Calculated properties

N_O-F_i in monoclinic HfO2 [P21/c, No. 14] (charge -1, spin 1/2, on the O site with 3 Hf at a mean 2.08 Å, about C1 symmetry, nucleus: Hf with 6 O at 2.07 to 2.31 Å, 1 N at 2.10 Å and 1 F at 2.25 Å, 2.1 Å from the atom with the most spin) was studied in HSE06 (remark: this charge is never the stable one; the isotropic part lacks core polarization), where its isotropic ¹⁷⁷Hf hyperfine coupling a equals 3.77 MHz and its axial ¹⁷⁷Hf hyperfine coupling b (A∥ = a + 2b) equals 2.32 MHz.